First-principles data

According to HSE06, Pb4CdS3Se2 (I4mm) (on the lattice of Pb4MgS3Se2) has a ⟨d_NN⟩ of 2.812 Å and a mean bond length between the Cd site and its 6 nearest neighbours of 2.894 Å.
At the PBEsol level, defect chalcopyrite ZnAl2Te4 (in the CdAl2Te4 lattice) shows a ⟨d_NN⟩ of 2.660 Å and a mean bond length between the Zn site and its 4 nearest neighbours of 2.685 Å.
According to r2SCAN, Lu4N2O3 (C2/m) (on the lattice of La4N2O3) has a ⟨d_NN⟩ of 2.283 Å and an average distance from the Lu site to the atoms in its nearest-neighbour shell of 2.379 Å.
At the HSE06 level, trigonal Cs1 I1 O6 Pb1 (P312) (in the CsGeO6I lattice) shows a ⟨d_NN⟩ of 2.003 Å and a mean bond length between the Pb site and its 6 nearest neighbours of 2.093 Å.
At the r2SCAN level, triclinic Al1 Cd1 Ga1 S2 Se1 Te1 (P1) (in the MgGaAlSeS2Te lattice) shows a ⟨d_NN⟩ of 2.376 Å and a mean bond length between the Cd site and its 4 nearest neighbours of 2.646 Å.
At the r2SCAN level, orthorhombic Al2 Ga1 N4 Sc1 (Pmm2) (in the YAl2GaN4 lattice) shows a ⟨d_NN⟩ of 1.971 Å and a mean bond length between the Sc site and its 4 nearest neighbours of 2.110 Å.
At the r2SCAN level, hexagonal Al1 Mn1 Nb1 (P6_3/mmc) (in the TiNbAl lattice) shows a ⟨d_NN⟩ of 2.682 Å and a mean bond length between the Mn site and its 11 nearest neighbours of 2.851 Å.
At the r2SCAN level, CdZn2S3 (I-4m2) (+2.25% biaxial strain in the (001) plane, other dimensions held) shows a ⟨d_NN⟩ of 2.411 Å, a minimum first-shell distance around Cd of 2.558 Å and a first-shell Cd bond distance (max.) of 2.558 Å.
According to r2SCAN, tetragonal Cu1 V1 (P4/mmm) (in the VPt lattice) has a ⟨d_NN⟩ of 2.683 Å and a mean bond length between the Cu site and its 12 nearest neighbours of 2.706 Å.
According to PBEsol, tetragonal Cd1 Ga2 Se4 (P-42m) (in the MgGa2Se4 lattice) has a ⟨d_NN⟩ of 2.454 Å and a mean bond length between the Cd site and its 4 nearest neighbours of 2.600 Å.
At the r2SCAN level, trigonal F3 Fr1 K2 (P-3m1) (uniaxially strained by +2.4% along [0001], zero transverse strain) shows a ⟨d_NN⟩ of 2.782 Å, a minimum first-shell distance around F of 2.732 Å and a first-shell F bond distance (max.) of 3.030 Å.
According to r2SCAN, In4Al2As3Bi3 (P3m1) (on the lattice of In4Al2As3Sb3) has a ⟨d_NN⟩ of 2.650 Å and a mean bond length between the Bi site and its 4 nearest neighbours of 2.780 Å.
At the r2SCAN level, AgTlS (P3m1) (on the lattice of KTlS) shows a ⟨d_NN⟩ of 2.681 Å and a mean bond length between the Ag site and its 3 nearest neighbours of 2.466 Å.
At the r2SCAN level, Mo2Ti3Mn (R-3m) (on the lattice of Ta2Ti3Mn) shows a ⟨d_NN⟩ of 2.542 Å and a mean bond length between the Mo site and its 16 nearest neighbours of 3.056 Å.
According to r2SCAN, hexagonal As1 Ga1 (P6_3mc) (in the InAs lattice) has a ⟨d_NN⟩ of 2.641 Å and a mean bond length between the Ga site and its 4 nearest neighbours of 2.646 Å.
At the r2SCAN level, rhombohedral Ni1 Pd1 Sn4 (R-3m) (in the CoNiSn4 lattice) shows a ⟨d_NN⟩ of 2.633 Å and a mean bond length between the Pd site and its 8 nearest neighbours of 2.709 Å.
According to r2SCAN, tetragonal Rh1 Ta1 (P4/mmm) (in the TaPt lattice) has a ⟨d_NN⟩ of 2.806 Å and a mean bond length between the Rh site and its 12 nearest neighbours of 2.839 Å.
At the r2SCAN level, orthorhombic Cs1 F7 Lu1 Y1 (Amm2) (in the CsLuScF7 lattice) shows a ⟨d_NN⟩ of 2.220 Å and a mean bond length between the Y site and its 7 nearest neighbours of 2.178 Å.
According to r2SCAN, monoclinic As1 Au1 O4 (C2/c) (in the AuPO4 lattice) has a ⟨d_NN⟩ of 1.752 Å and a mean bond length between the As site and its 4 nearest neighbours of 1.707 Å.
According to r2SCAN, rhombohedral As4 Ga1 P3 Sb6 (R3m) (in the In6GaP3As4 lattice) has a ⟨d_NN⟩ of 2.679 Å and a mean bond length between the Sb site and its 4 nearest neighbours of 2.758 Å.
According to r2SCAN, cubic Au1 Zn1 (Pm-3m) (in the AuCu lattice) has a ⟨d_NN⟩ of 2.661 Å and a mean bond length between the Zn site and its 8 nearest neighbours of 2.661 Å.
At the r2SCAN level, cubic Rh3 Sb1 (Pm-3m) (+2.4% biaxial (001) strain at constant perpendicular cell length) shows a ⟨d_NN⟩ of 2.810 Å, a minimum first-shell distance around Sb of 2.810 Å and a first-shell Sb bond distance (max.) of 2.843 Å.
According to r2SCAN, cubic La1 Pt1 Sb1 (F-43m) (in the LaNiSb lattice) has a ⟨d_NN⟩ of 2.858 Å and a mean bond length between the Pt site and its 8 nearest neighbours of 2.858 Å.
At the r2SCAN level, tetragonal Al2 Cd1 Se4 (P-42m) (in the CuAl2Se4 lattice) shows a ⟨d_NN⟩ of 2.398 Å and a mean bond length between the Cd site and its 4 nearest neighbours of 2.562 Å.
According to r2SCAN, monoclinic Br1 Fr1 I2 K2 (Cm) (in the FrRb2I2Br lattice) has a ⟨d_NN⟩ of 3.613 Å and a mean bond length between the K site and its 6 nearest neighbours of 3.608 Å.
At the r2SCAN level, orthorhombic O4 Pb1 Zr1 (Cmmm) (in the ZrSnO4 lattice) shows a ⟨d_NN⟩ of 2.067 Å and a mean bond length between the Pb site and its 6 nearest neighbours of 2.118 Å.
At the PBEsol level, trigonal Mg1 S2 Se1 Zn2 (P3m1) (+1% biaxial (0001) strain at constant perpendicular cell length) shows a ⟨d_NN⟩ of 2.367 Å, a minimum first-shell distance around Se of 2.444 Å and a first-shell Se bond distance (max.) of 2.589 Å.
At the r2SCAN level, zinc-blende AlAs (F-43m) (+1.5% shear strain between [001] and [110]) shows a ⟨d_NN⟩ of 2.451 Å, a minimum first-shell distance around Al of 2.451 Å and a first-shell Al bond distance (max.) of 2.466 Å.
According to r2SCAN, monoclinic N1 Ti1 W1 (C2/m) (in the WMoN lattice) has a ⟨d_NN⟩ of 2.089 Å and a mean bond length between the Ti site and its 3 nearest neighbours of 2.063 Å.
At the r2SCAN level, NbWTiC3 (P3m1) (on the lattice of NbWSiC3) shows a ⟨d_NN⟩ of 1.988 Å and a mean bond length between the Ti site and its 4 nearest neighbours of 1.998 Å.
At the r2SCAN level, rhombohedral Al1 Cd1 P1 Se1 (R3m) (in the CdAlAsSe lattice) shows a ⟨d_NN⟩ of 2.483 Å and a mean bond length between the P site and its 4 nearest neighbours of 2.495 Å.
According to r2SCAN, Pb2VO4 (I4/mmm) (on the lattice of Ba2VO4) has a ⟨d_NN⟩ of 2.130 Å and a mean bond length between the Pb site and its 9 nearest neighbours of 2.779 Å.